{"compound": "the gas-phase abstraction Mo((CH3)3CN)2(N(CH3)2)2 + CH3 → Mo((CH3)3CN)2(CH3NCH2)(N(CH3)2) + CH4", "method": "ωB97X-D3(BJ)", "q_Mo (Hirshfeld, product 1) [e]": 0.75, "r_C–H (new bond in product 2) [Å]": 1.10, "BO_Mayer(C–H) of the new bond in product 2": 1.00, "q(C) (Hirshfeld, second product) [e]": -0.17}
{"compound": "the gas-phase abstraction MoH2(EtCp)2 + H → MoH2(cyclo[C(CH2CH2)CHCHCHCH])(EtCp) + H2", "method": "ωB97X-D3(BJ)", "q_Mo (Hirshfeld, product 1) [e]": 0.35, "bond length d_H-H (new bond in product 2) [Å]": 0.76, "Mayer BO (new H-H bond, product 2)": 1.00}